DFT (PBEsol) gives Pb$_{2}$Cd$_{2}$S$_{3}$Te (space group R3m) an effective mass of electrons of 0.66 m_e. r2SCAN meta-GGA gives Rb$_{2}$PoCl$_{6}$ (space group I4/m) an effective mass of electrons of 0.75 m_e. SCAN gives Ga$_{4}$AsPSb$_{2}$ (space group I$\bar{4}$) an effective mass of electrons of 0.03 m_e. TASK predicts that Mg$_{2}$Cd$_{2}$S$_{3}$Se (space group P3m1) has an effective mass of electrons of 0.26 m_e. DFT (PBEsol) predicts that Ca3Sc2O6 (space group I4/mmm) has an effective mass of electrons of 1.49 m_e. DFT (PBEsol) gives Rb$_{2}$AuF$_{5}$ (space group P4/mmm) (remark: doubtful) an effective mass of electrons of 2.15 m_e. DFT (PBEsol) gives MgAg$_{2}$TiS$_{4}$ (space group I$\bar{4}$2m) an effective mass of electrons of 1.17 m_e. HSE06 hybrid DFT predicts that Mg$_{2}$Zn$_{3}$S$_{2}$Te$_{3}$ (space group R3m) has an effective mass of electrons of 0.22 m_e. mTASK predicts that LiBa$_{2}$AgSb$_{2}$ (space group P$\bar{6}$m2) (remark: doubtful) has an effective mass of electrons of 0.36 m_e. r2SCAN meta-GGA gives CsRbHgGeSe$_{4}$ (space group I222) an effective mass of electrons of 0.51 m_e. r2SCAN meta-GGA gives CdZn$_{5}$S$_{5}$Se (space group P3m1) an effective mass of electrons of 0.18 m_e. TASK gives Zn$_{2}$PBr (space group I$\bar{4}$2d) an effective mass of electrons of 0.24 m_e. r2SCAN meta-GGA gives ordered InP$_{0.6}$Sb$_{0.4}$ (space group I$\bar{4}$m2) (remark: doubtful: the gap is so narrow that the bands may be inverted) an effective mass of electrons of 0.03 m_e. HSE06 hybrid DFT gives Cs$_{2}$SrPb$_{2}$Se$_{4}$ (space group C2/m) an effective mass of electrons of 0.38 m_e. AM05 predicts that LiZrAsO5 (space group C2/c) has an effective mass of electrons of 0.68 m_e. DFT (PBEsol) predicts that Cd4MgSeTe4 (space group R3m) has an effective mass of electrons of 0.08 m_e. MN15-L predicts that KNaZn$_{2}$Sb$_{2}$ (space group P$\bar{3}$m1) (remark: doubtful) has an effective mass of electrons of 0.50 m_e. BEEF-vdW predicts that K2BaS2 (space group I4/mmm) (remark: doubtful) has an effective mass of electrons of 0.31 m_e. DFT (PBEsol) predicts that Na2TeCl4I2 (space group I4/m) (remark: doubtful) has an effective mass of electrons of 0.11 m_e. SCAN+rVV10 predicts that KCdSbBrCl$_{5}$ (space group P1) (remark: doubtful) has an effective mass of electrons of 1.13 m_e. r2SCAN+D3(BJ) gives HRhS$_{2}$ (space group Pmn2$_{1}$) an effective mass of electrons of 0.34 m_e. DFT (PBEsol) gives AlInGa4P4Sb2 (space group P1) (remark: doubtful: it relaxed to a cell whose proportions differ from the given one's by over 8%) an effective mass of electrons of 0.22 m_e. DFT (PBEsol) predicts that Ba2Ag5YSe5S (space group Cm) has an effective mass of electrons of 0.48 m_e. mBJ gives LiSr$_{2}$AuO$_{4}$ (space group P4/mmm) an effective mass of electrons of 1.35 m_e. DFT (PBEsol) predicts that LiVS$_{3}$ (space group Cm) has an effective mass of electrons of 1.51 m_e. mTASK predicts that NaKSe (space group R$\bar{3}$m) has an effective mass of electrons of 0.41 m_e. DFT-LDA predicts that LaYV$_{2}$O$_{8}$ (space group I$\bar{4}$m2) has an effective mass of electrons of 1.07 m_e. SG4 gives BaSrBiInS5 (space group Cmc21) an effective mass of electrons of 0.28 m_e. DFT (PBEsol) gives GeSiS4 (space group I-4) an effective mass of electrons of 0.80 m_e. r2SCAN meta-GGA gives Cd$_{4}$SSe$_{2}$Te (space group P$\bar{4}$m2) an effective mass of electrons of 0.10 m_e. DFT (PBEsol) predicts that Al$_{5}$NP$_{4}$ (space group R3m) has an effective mass of electrons of 0.21 m_e. TASK gives ordered AlP$_{0.8}$Sb$_{0.2}$ (space group Cm) (remark: doubtful) an effective mass of electrons of 0.32 m_e.